First-principles data

When hexagonal AuC2CuSc4 (P-6m2) is calculated with r²SCAN, the quadrupole coupling size (Au) is 181 MHz and the highest NQR line (Au) is 90.6 MHz.
When monoclinic AuIn2Sr (P21/m) is calculated with r²SCAN, the quadrupole coupling size (Au) is 178 MHz and the highest NQR line (Au) is 92.8 MHz.
We ran r²SCAN on trigonal IIrO6Sr (P312) and found that its quadrupole coupling size (Ir) is 60.9 MHz and its highest NQR line (Ir) is 30.4 MHz.
When Zr3NiIr2ZnIn2 (Amm2) is calculated with r²SCAN, the quadrupole coupling size (Ir) is 690 MHz and the highest NQR line (Ir) is 348 MHz.
When orthorhombic AlF8HgLi2 (Cmmm) is calculated with r²SCAN, the quadrupole coupling size (Hg) is 50.0 MHz and the highest NQR line (Hg) is 27.2 MHz.
When tetragonal AuGe2LaRh (P4/nmm) is calculated with r²SCAN, the quadrupole coupling size (Au) is 96.9 MHz and the highest NQR line (Au) is 48.5 MHz.
When orthorhombic AuCaGaZn2 (Imm2) is calculated with r²SCAN, the quadrupole coupling size (Au) is 139 MHz and the highest NQR line (Au) is 75.3 MHz.
When triclinic IrLa3Mg (P-1) is calculated with r²SCAN, the quadrupole coupling size (Ir) is 537 MHz and the highest NQR line (Ir) is 299 MHz.